DFT results

Crystal  Space group  System  Theory  Remark  Common logarithm of the vacancy content per matrix atom that puts half of the F in F–vacancy complexes at 100 °C  Common logarithm of the vacancy content per matrix atom that puts half of the F in F–vacancy complexes at 400 °C  Common logarithm of the vacancy content per matrix atom that puts half of the F in F–vacancy complexes at 800 °C
ditantalum nitride  #162  fluorine trapped by the tantalum vacancy  RPBE on rescaled r2SCAN geometries  not checked against measurements  -35.3  -19.8  -12.7
titanium disilicide  #70  fluorine trapped by the silicon vacancy  PBEsol on rescaled r2SCAN geometries  not checked against measurements  -42.8  -23.9  -15.1
platinum dialuminide  #225  fluorine trapped by the platinum vacancy  r²SCAN  not checked against measurements; a lower, broken-up form of the interstitial isn't counted  -32.8  -18.4  -11.7
ruthenium  #194  F–vacancy complex  RPBE on rescaled r2SCAN geometries  not checked against measurements  -57.5  -32.2  -20.5
silver  #225  F–vacancy complex  PBEsol on rescaled r2SCAN geometries  not checked against measurements; it has a very soft mode at the vacancy, so its vibrations are rough  -24.3  -14.6  -10.1
dititanium nitride  #136  fluorine trapped by the titanium vacancy  PBEsol on rescaled r2SCAN geometries  not checked against measurements  -18.7  -10.5  -6.8
Ru2Al3  #139  fluorine trapped by the aluminum vacancy, minimum-energy site among the crystallographically distinct Al positions  r2SCAN+rVV10 on rescaled r2SCAN geometries  not checked against measurements  -24.8  -14.0  -9.0
TaC  Fm-3m  F trapped at a vacancy of Ta  RPBE on rescaled r2SCAN geometries  not checked against measurements  -41.7  -23.4  -15.0